DFT results

Compound & Symmetry & System & Theory & Remark & Result \\
\hline
MgY3N & Pm-3m & neutral Y interstitial, 40-atom cell & optB88-vdW & - & near-Fermi-level density of states (DOS, window half-width ≈ 0.4 eV) 0.762 states/eV per atom \\
Ca4GaP & P4/mmm & neutral Ga-on-P antisite, 24-atom cell, from the pure elements & PBEsol & - & formation energy E$_{f}$ 2.5 eV \\
Sc2W2C3 & C2/m & (001) surface, 10.3 Å film & HSE12 & doubtful: it includes the strain energy of another functional's geometry & surface energy γ 2.5 J/m^2 \\
Bi2O2Te & I4/mmm & Se substituting for Te, 1 in 5 & HSE06 & doubtful: it includes the strain energy of another functional's geometry & substitution energy E$_{sub}$ -0.3 eV \\
Sc$_{3}$Ni$_{2}$Ga intermetallic & P4/mmm & (1 1 0) facet, slab thickness = 11.2 Å & PBEsol & - & surface energy γ 1.4 J/m^2 \\
Ru3CoNi2Al6 & I4/mmm & neutral Al-on-Ru antisite (site 2 of 2), 24-atom cell & r2SCAN & - & near-Fermi-level density of states (DOS, window half-width ≈ 0.4 eV) 0.328 states/eV per atom \\
Co$_{3}$Pt$_{2}$Al intermetallic & P4/mmm & - & r2SCAN+rVV10 & doubtful: it includes the strain energy of another functional's geometry & ΔH$_{f}$ -0.2 eV atom⁻¹ \\
HgZnTe$_{2}$ (mercury zinc telluride) & Pmn2$_{1}$ & (1 0 0) facet, slab thickness = 6.6 Å & HSE06 & - & calculated E$_{gap}$ 1.9 eV \\
tetragonal CePd2Ge2 & I4/mmm & In replacing Ge, x_In = 10% & PBEsol & - & lattice constant a 4.319 angstrom; lattice constant c 10.01 angstrom; average bond length at the dopant site (5 nearest neighbors) 2.656 angstrom; relative change in mean atomic volume 2.455 % \\
aluminum nitride & R3m & neutral Al monovacancy (VAl) (site 1 of 5), 70-atom host supercell & PBEsol & - & total spin moment per cell 3 μ_B; maximum atom-resolved spin moment 0.481 μ_B \\
Ir2CoZn & P4mm & (110) surface, 7.6 Å film & PBEsol & - & magnetic moment 0.4 μB/atom \\
CaAu$_{2}$ intermetallic & Imma & neutral Au interstitial ($\mathrm{Au_{i}}$), calcium-rich, 24 atoms/cell & r2SCAN & - & formation energy E$_{f}$ 1.8 eV \\